Calculated properties

At the LDA level, TlBiSeTe(11-20) surface (#160) (d_slab = 6.5 Å) shows an ionization energy of 4.5 eV. At the HSE06@PBE level, Tl3AsSe3(11-20) surface (#160) (d_slab = 14.6 Å) shows an ionization energy of 4.9 eV. At the HSE06@PBE level, an atomically thin sheet of BiSb3Te6 shows an ionization energy of 5.3 eV. According to r2SCAN, an atomically thin sheet of ZrSe2 has an ionization energy of 6.0 eV. At the LDA level, the (10-10) surface of Ge3Si (P63mc) (3.4 Å film, hydrogen-capped) shows an ionization energy of 5.0 eV. According to r2SCAN, the (010) surface of marcasite-type FeSe2 (Pnnm) (11.6 Å film) (remark: doubtful) has an ionization energy of 5.1 eV. According to PBE+D3(BJ), an atomically thin sheet of WMo2S3Se3 (#8) (1 monolayer) (remark: doubtful) has an ionization energy of 5.4 eV. According to PBEsol, an atomically thin sheet of Sn3GeS5Se3 (remark: doubtful) has an ionization energy of 6.0 eV. According to HSEsol, an atomically thin sheet of SnSb2Te4 (#166) (N = 2 layers) has an ionization energy of 4.9 eV. At the HSE06@PBE level, the (001) surface plane of low cristobalite (SiO2) (d_slab = 7.1 Å) shows an ionization energy of 9.5 eV. Experimentally, SiO2 (amorphous) has an ionisation energy of 9.4 eV. At the HSE06@PBE level, Ga2AsP(010) surface (#8) (d_slab = 11.7 Å) shows an ionization energy of 5.6 eV. At the LAK level, HfSnO4(100) surface (#65) (d_slab = 13.4 Å) shows an ionization energy of 7.8 eV.